Computed values

According to DFT (r2SCAN), the Mössbauer hyperfine parameters of 121Sb in InAu4Sb in P2/c has an isomer shift against InSb (Sb) of -2.34 mm/s, a quadrupole coupling (Sb) of -2.98 mm/s, a field gradient Vzz (Sb) of 6.79 ×10²¹ V/m² and a field gradient's asymmetry (Sb) of 0.62.
At the DFT (r2SCAN) level, Ga4In2La3 in C2/m shows an elastic constant (C11) of 122 GPa, an elastic constant (C12) of 35.5 GPa, an elastic constant (C13) of 29.9 GPa, an elastic constant (C22) of 146 GPa, an elastic constant (C23) of 38.6 GPa and an elastic constant (C33) of 124 GPa.